HSE06 gives SrRuCdH6 in F-43m, No. 216 a theoretical least direct gap of 3.95 eV.